Calculations on KN2Nb in I-42d with DD-RSH-CAM with spin-orbit coupling yield a computed electronic band gap of 3.76 eV.